{"formula": "Eu2IBrF2", "sg": "P4mm", "xc": "r²SCAN+rVV10", "V/N [A^3/atom]": 23}